optB88-vdW run on PbSe, two-dimensional crystal finished: valence band maximum below the vacuum level = 4.73 eV
LDA run on Br2NbS2, two-dimensional crystal finished: valence band maximum below the vacuum level = 5.85 eV
PBE run on Hf3S5Se, two-dimensional crystal finished: valence band maximum below the vacuum level = 6.14 eV
LDA run on Bi2S3, two-dimensional crystal, using the Bi2Se3 cell parameters finished: valence band maximum below the vacuum level = 6.56 eV
PBE run on BiS3Sb, two-dimensional crystal, +0.75% in-plane uniaxial strain perpendicular to the shortest lattice vector (remark: doubtful) finished: valence band maximum below the vacuum level = 6.12 eV
rSCAN run on As3BiSe3Te3, two-dimensional crystal (remark: doubtful) finished: valence band maximum below the vacuum level = 5.38 eV
HSE06@PBE run on S3SeSn2, two-dimensional crystal, biaxial in-plane strain ε = +0.75% finished: valence band maximum below the vacuum level = 7.08 eV
r2SCAN run on MoTe2, two-dimensional crystal, biaxial in-plane strain ε = +1.2% finished: valence band maximum below the vacuum level = 5.13 eV
PBEsol run on Ge2SbScSe5, two-dimensional crystal (remark: doubtful) finished: valence band maximum below the vacuum level = 4.87 eV
HSEsol run on GeSSe3Sn, two-dimensional crystal (remark: doubtful) finished: valence band maximum below the vacuum level = 6.25 eV
MS2 run on I2Li4O, two-dimensional crystal, biaxial in-plane strain ε = +2.25% finished: valence band maximum below the vacuum level = 6.05 eV
PBE+rVV10L run on GeSSe2Sn3Te, two-dimensional crystal, using the Pb3GeSSe2Te cell parameters (remark: doubtful) finished: valence band maximum below the vacuum level = 4.67 eV
r2SCAN run on PbO, sheet, on the lattice of SnO (remark: doubtful) finished: valence band maximum below the vacuum level = 5.15 eV
r2SCAN run on P2Se3, sheet finished: valence band maximum below the vacuum level = 5.62 eV
HSE06@PBE run on SnSe2, sheet finished: valence band maximum below the vacuum level = 6.50 eV
SCAN run on Te2W, two-dimensional crystal, uniaxial ε = -3% along the shortest lattice translation finished: valence band maximum below the vacuum level = 4.77 eV